DFT results

At the LDA+U+SOC level, Cs2SrMnI2Br4 (I4/mmm) shows a hole mass (harmonic mean over directions) of 1.137 m_e, a largest spin moment on one atom of 4.578 μB and a largest orbital moment on one atom, in size of 0.006 μB.

According to r²SCAN, SrGeN2 (I-42d) has a hole mass (harmonic mean over directions) of 1.021 m_e.

At the WC level, AlRhZrMg (F-43m) shows a hole mass (harmonic mean over directions) of 0.826 m_e.

At the r2SCAN+SOC level, GaAuSSe (I2_12_12_1) shows a hole mass (harmonic mean over directions) of 1.004 m_e.

According to r²SCAN, Ag2ZnTiS4 (I-4) has a hole mass (harmonic mean over directions) of 1.068 m_e.

According to vdW-DF2, Sc2SSeTe (P21/m) has a hole mass (harmonic mean over directions) of 0.430 m_e.

According to r²SCAN, Sn5SSe2Te2 (R3m) (remark: doubtful: the gap is so narrow that the bands may be inverted) has a hole mass (harmonic mean over directions) of 2.268 m_e.

According to r²SCAN, NbIn3O4 (Imm2) (remark: doubtful) has a hole mass (harmonic mean over directions) of 0.743 m_e.